Calculated properties

r2SCAN+rVV10 predicts that Ba3As2O8 (0001) on top of indium phosphide (110) has a work of separation of 0.31 J m-2, a minimum distance across the interface d_min of 2.26 Å and an interface dipole of -2.01 eV.

r2SCAN+rVV10 gives two-layer CaHBr a work of separation of 0.27 J m-2, a shear stiffness of 31.4 GPa/nm and an interlayer gap between outermost atomic planes of 2.730 Å.

r2SCAN+rVV10 gives hexagonal boron nitride (0001) on top of Ag2GeS3 (010) a work of separation of 0.30 J m-2, a minimum distance across the interface d_min of 3.20 Å and an interface dipole of -0.33 eV.

r2SCAN+rVV10 predicts that In4Sn3O12 (001) on top of Cu2SiS3 (010) has a work of separation of 1.26 J m-2, a minimum distance across the interface d_min of 1.65 Å and an interface dipole of -0.35 eV.

r2SCAN+rVV10 predicts that R-3m KPrS2(10-14) on P2/c ScTaO4(110) has a work of separation of 0.72 J m-2, a minimum distance across the interface d_min of 2.22 Å and an interface dipole of -0.34 eV.

r2SCAN+rVV10 gives Lu2WO6 (001) on top of dicopper tin trisulfide (010) a work of separation of 1.35 J m-2, a minimum distance across the interface d_min of 1.97 Å and an interface dipole of -0.77 eV.

r2SCAN+rVV10 gives dimolybdenum carbide (101) on top of InSiTe3 (0001) (remark: this method failed a lab check: work of separation) a work of separation of 2.11 J m-2.

r2SCAN+rVV10 predicts that tungsten disilicide (110) on top of PbTi3O7 (001) (remark: this method failed a lab check: work of separation) has a work of separation of 1.44 J m-2.

r2SCAN+rVV10 predicts that Cmcm YGe(010) on Pm-3m BaZrO3(110) (remark: this method failed a lab check: work of separation) has a work of separation of 1.43 J m-2.

r2SCAN+rVV10 gives Fm-3m ZrB12(100) on Im-3m Ta(100) a work of separation of 6.31 J m-2, a minimum distance across the interface d_min of 2.16 Å and a contact potential difference Φ(ZrB12) − Φ(Ta) of 0.90 eV.

r2SCAN+rVV10 predicts that Pm-3m TiRe(100) on R-3 Y6WO12(01-12) (remark: this method failed a lab check: work of separation) has a work of separation of 2.09 J m-2.

r2SCAN+rVV10 predicts that strontium oxide (001) (rock salt structure) with a ruthenium (0001) overlayer (remark: this method failed a lab check: a work of adhesion's change between two substrates) has a work of separation of 0.94 J m-2, an adhesion work (no more than twice the surface energy of the metal) of 0.94 J m-2 and a contact angle θ of 135 deg.

r2SCAN+rVV10 gives antimony telluride (0001) on top of germanium monosulfide (100) a work of separation of 0.33 J m-2, a minimum distance across the interface d_min of 3.63 Å and an interface dipole of -0.03 eV.

r2SCAN+rVV10 gives YMg (110) on top of PrMg2 (110) a work of separation of 1.78 J m-2, a minimum distance across the interface d_min of 3.03 Å and a contact potential difference Φ(YMg) − Φ(PrMg2) of 0.56 eV.

r2SCAN+rVV10 predicts that molybdenum monoboride (110) (α-MoB structure) with a tin (100) overlayer has a work of separation of 1.88 J m-2, an adhesion work (no more than twice the surface energy of the metal) of 1.19 J m-2, a contact angle θ of 0 deg and a film–substrate separation of 2.09 Å.

r2SCAN+rVV10 gives vanadium (110) on top of PtIn2 (110) a work of separation of 3.23 J m-2, a minimum distance across the interface d_min of 2.49 Å and a contact potential difference Φ(V) − Φ(PtIn2) of 0.47 eV.

r2SCAN+rVV10 gives two-layer AgInP2Se6 (remark: this method failed a lab check: work of separation) a work of separation of 0.265 J m-2.

r2SCAN+rVV10 gives lanthanum antimonide (100) on top of c-BN (110) (remark: this method failed a lab check: work of separation) a work of separation of 0.51 J m-2.

r2SCAN+rVV10 predicts that P213 CoSi(110) on Pm-3m FeNi3(110) has a work of separation of 4.45 J m-2, a minimum distance across the interface d_min of 2.21 Å and a contact potential difference Φ(CoSi) − Φ(FeNi3) of 0.90 eV.

r2SCAN+rVV10 predicts that V-terminated trivanadium silicide (001) (A15 structure) with a magnesium (0001) overlayer has a work of separation of 2.07 J m-2, an adhesion work (no more than twice the surface energy of the metal) of 1.33 J m-2, a contact angle θ of 0 deg and a film–substrate separation of 1.71 Å.

r2SCAN+rVV10 gives bismuth oxysulfide (021) on top of tellurium (10-10) a work of separation of 0.30 J m-2, a minimum distance across the interface d_min of 2.91 Å and an interface dipole of -0.16 eV.

r2SCAN+rVV10 predicts that Pd(001) on ZrO2(101) (tetragonal zirconia structure) (remark: this method failed a lab check: a work of adhesion's change between two substrates) has a work of separation of 1.36 J m-2, an adhesion work (no more than twice the surface energy of the metal) of 1.36 J m-2 and a contact angle θ of 110 deg.

r2SCAN+rVV10 predicts that diyttrium carbide (0001) on top of LuMg (110) has a work of separation of 1.91 J m-2, a minimum distance across the interface d_min of 3.18 Å and a contact potential difference Φ(Y2C) − Φ(LuMg) of 0.06 eV.

r2SCAN+rVV10 gives strontium molybdate (001) (scheelite structure) with a cobalt (0001) overlayer (remark: this method failed a lab check: a work of adhesion's change between two substrates) a work of separation of 0.88 J m-2, an adhesion work (no more than twice the surface energy of the metal) of 0.88 J m-2 and a contact angle θ of 131 deg.